Simulation summary

Q: What does PBEsol give for a sheet of Pb2Si2S4TeSe3 (remark: doubtful)?
A: The E_vac − E_CBM is 4.42 eV.

Q: What does PBE0@PBE give for a sheet of W4Se7S (remark: doubtful)?
A: The E_vac − E_CBM is 2.82 eV.

Q: What does HSE06@PBE give for a sheet of As2Te3 (arsenic tritelluride) (in-plane strain: +2.4%, biaxial)?
A: The E_vac − E_CBM is 4.36 eV.

Task: estimate the MS2 result for a sheet of GeBiSbSe4 (remark: doubtful).
Answer: E_vac − E_CBM 5.56 eV

Q: What does PBE0@PBE give for a sheet of ZrSn3S8?
A: The E_vac − E_CBM is 5.27 eV.

Q: What does SCAN give for a sheet of BaSn3O4 (with the lattice vectors of PbSn3O4) (remark: doubtful)?
A: The E_vac − E_CBM is 1.01 eV.

Q: What does PBE give for a sheet of BaPbSn2F8 (+1.5% biaxial strain in its plane)?
A: The E_vac − E_CBM is 1.67 eV.

Q: What does PBE give for a sheet of PbTiBr6 (uniaxially strained by +0.8% along a shortest lattice vector)?
A: The E_vac − E_CBM is 5.08 eV.

Task: estimate the HSE03 result for a sheet of SnSb2Te4.
Answer: E_vac − E_CBM 4.31 eV

Task: estimate the PBEsol result for a sheet of WS2 (tungsten disulfide).
Answer: E_vac − E_CBM 3.77 eV

Task: estimate the SCAN result for a sheet of TiSn2S3Se3 (uniaxially strained by +1% along a shortest lattice vector) (remark: doubtful).
Answer: E_vac − E_CBM 6.07 eV

Q: What does LDA give for a sheet of Al5InTe3Se3 (in-plane strain: +1%, biaxial) (remark: doubtful)?
A: The E_vac − E_CBM is 3.84 eV.

Q: What does PBEsol give for a sheet of GeSe (germanium selenide) (in-plane strain: -1.5%, biaxial)?
A: The E_vac − E_CBM is 3.38 eV.

Task: estimate the LDA result for a sheet of Pb2SeS.
Answer: E_vac − E_CBM 3.34 eV

Task: estimate the r2SCAN result for a sheet of BiSbSeTe2 (remark: doubtful).
Answer: E_vac − E_CBM 4.76 eV

Task: estimate the HSE06@PBE result for a sheet of BiSbS3 (+3% biaxial strain in its plane) (remark: doubtful).
Answer: E_vac − E_CBM 5.48 eV

Task: estimate the PBE result for a sheet of MoTe2 (molybdenum ditelluride) (in-plane strain: +1.2%, biaxial).
Answer: E_vac − E_CBM 3.96 eV

Task: estimate the HSE06 result for a sheet of NiBr2.
Answer: E_vac − E_CBM 3.98 eV

Task: estimate the PBEsol result for a sheet of BAs (boron arsenide).
Answer: E_vac − E_CBM 4.22 eV

Q: What does LAK give for a sheet of Bi5SbS9 (in-plane strain: +2%, biaxial)?
A: The E_vac − E_CBM is 5.26 eV.

Task: estimate the HSE06 result for a sheet of GeTe.
Answer: E_vac − E_CBM 3.27 eV

Q: What does SCAN give for a sheet of MoS2 (molybdenum disulphide)?
A: The E_vac − E_CBM is 4.42 eV.

Task: estimate the PBE result for a sheet of SnSSe (remark: doubtful).
Answer: E_vac − E_CBM 5.45 eV

Task: estimate the SCAN result for a sheet of GeSc2SeTe3 (remark: doubtful).
Answer: E_vac − E_CBM 5.91 eV